C7H8BNO2(001) (P2_12_12_1, orthorhombic), outermost layer H, subsurface CH, H, H, CO, H, BO, C, HN and CH, from the bulk band edges
functional: r2SCAN+rVV10
electron affinity (EA): 2.55 eV